Computed values

We ran MEAM (force field) on the (001) facet of Co1 Cr1 [Pmma] (17.2 Å film) and found that its surface energy is 1.83 J/m².
We ran WC on C5 Nb2 Si3 [P3m1] (remark: doubtful: it includes the strain energy of another functional's geometry) and found that its formation energy is 0.05 eV per atom.
When the (001) facet of In1 Pd2 [Pnma] (16.5 Å film) is calculated with r2SCAN+rVV10 (remark: doubtful: it includes the strain energy of another functional's geometry), the surface energy is 1.62 J/m².
When Nb3Ru4In [R-3m] is calculated with HSE06, the density of states within about 0.4 eV of the Fermi level is 0.800 states/eV per atom.
When Co1 Cu10 Pd1 Pt2 [Pm] is calculated with PBEsol, the volume is 12.3 Å³ per atom.
We ran HSE03 on the (001) facet of Al8 Au1 [I4/mmm] (4.0 Å film) and found that its density of states within about 0.2 eV of the Fermi level is 0.406 states/eV per atom.
When neutral antisite Pt on the Fe sublattice in Co1 Fe2 Pt9 [P4/mmm] (48-atom cell, from the pure elements) is calculated with r2SCAN (remark: not the ground state), the formation energy is 1.11 eV.
When Sc replacing Y (15-fold site) in Co12 P7 Y2 [P-6] (1 in 4) is calculated with r2SCAN (remark: doubtful: the cells may differ in a second way, such as a distortion that only some of them made, so their differences needn't come from the stated change), the lattice constant a is 8.907 Å, the lattice constant c is 3.575 Å and the change in volume per atom is -1.506 %.
We ran PBEsol+SOC on neutral antisite Ca on the Co sublattice in double perovskite Ca2CoTeO6 (40-atom cell) and found that its net spin moment of the cell is 8.987 μB, its largest spin moment on one atom is 2.550 μB and its largest orbital moment on one atom, in size is 0.171 μB.
When a substitutional Zn atom (11-fold site) in Ti [P6/mmm] (1 in 36) is calculated with HSE06, the density of states within about 0.4 eV of the Fermi level is 0.619 states/eV per atom.
When Hg replacing Cd (site 6 of 6) in Cd1 S1 [Cm] (1 in 18) is calculated with PBEsol, the substitution energy is 0.91 eV.
We ran AM05 on neutral antisite Al on the S sublattice (site 3 of 3) in Al2 S3 [C2/m] (60-atom cell, Al-rich) (remark: doubtful: it includes the strain energy of another functional's geometry) and found that its formation energy is 2.38 eV.
We ran AM05 on the (110) facet of Ag4 Au1 Zn4 [I4/mmm] (6.2 Å film) and found that its density of states within about 0.2 eV of the Fermi level is 0.345 states/eV per atom.
When the (001) facet of Fr1 Te2 V1 [C2/c] (8.5 Å film) is calculated with HISS (remark: doubtful: this k-mesh is coarse for a metal), the ionization energy is 5.23 eV.
We ran r2SCAN on neutral C at an interstitial site in Ba2 O6 Pb1 Sc1 [Fm-3m] (30-atom cell, from the pure elements) (remark: doubtful) and found that its formation energy is -3.18 eV.
When the (110) facet of Ag1 Cu9 [P4/mmm] (3.7 Å film) is calculated with r2SCAN, the surface energy is 1.58 J/m².
We ran r2SCAN on Al1 Ir3 V2 [P4/mmm] and found that its density of states within about 0.4 eV of the Fermi level is 0.732 states/eV per atom.
We ran mBEEF on neutral antisite Al on the Mo sublattice in Al1 Mo1 O6 Sr2 [Fm-3m] (40-atom cell, from the pure elements) (remark: doubtful: it includes the strain energy of another functional's geometry) and found that its formation energy is -3.22 eV.
We ran r2SCAN on the (0001) facet of Ga1 Mg2 [P63/mmc] (7.2 Å film) and found that its surface energy is 0.66 J/m².
When N8 Si3 Sn3 [Cc] is calculated with MACE-MPA-0 (machine-learned potential), the formation energy is -0.41 eV per atom.
When MgFe6Ge6 [P6/mmm] is calculated with r2SCAN, the magnetic moment is 1.04 μB per atom.
We ran PBEsol on Cd3 Ru1 Zn3 [C2/m] and found that its density of states within about 0.4 eV of the Fermi level is 0.385 states/eV per atom, its shear modulus (Hill average) is 43.86 GPa, its Young's modulus (Hill average) is 115.2 GPa, its highest zone-centre vibration of the computed cell is 231.6 cm⁻¹, its energy of mixing from RuZn6 and RuCd6 in the Fm-3m structure is 67.38 meV/atom and its Poisson's ratio (Hill average) is 0.313.
We ran LDA on a (010)-oriented film of As1 Sc1 Te1 (about 8 Å thick (on the ordered crystal's own axes), with Bi for the outermost As) and found that its computed band gap is 0.00 eV.
When W replacing Sb in tetradymite-type Sb2SeTe2 (1 in 14) is calculated with r2SCAN+rVV10, the net spin moment of the cell is 3 μB and the largest spin moment on one atom is 1.854 μB.
We ran LDA on Co1 Ta2 [I4/mcm] and found that its density of states within about 0.4 eV of the Fermi level is 0.934 states/eV per atom.
When Co replacing Zr in cubic BaZrO3 [Pm-3m] (1 in 8) is calculated with HSE06 (remark: doubtful), the substitution energy is 9.53 eV.
When Lu1 Nb1 O8 Sc1 Ta1 [P2] is calculated with r2SCAN, the energy of mixing from LuScTa2O8 and LuScNb2O8 in the P2 structure is -0.584 meV/atom.
When Ga substituting for Co (next to 1 Cu, 1 In and 6 Sb) in In3Cu2Co2Sb3 [P3m1] (1 in 6) is calculated with PET-OMat-S (machine-learned potential), the substitution energy is 0.26 eV.
We ran PBEsol on CdInPSe [R3m] (remark: without LO-TO splitting) and found that its highest zone-center phonon is 302 cm⁻¹.
We ran PBEsol on NbFe2Pd [P4/mmm] and found that its density of states within about 0.4 eV of the Fermi level is 0.833 states/eV per atom, its spin polarisation near the Fermi level is -61.68 % and its largest spin moment on one atom is 1.743 μB.
When Sn6S2SeTe3 [C2/m] is calculated with PBEsol, the computed band gap is 0.00 eV.
When the (010) facet of Al1 B2 Ga2 P5 [Cm] (3.5 Å film) is calculated with PBEsol, the electron affinity is 4.05 eV.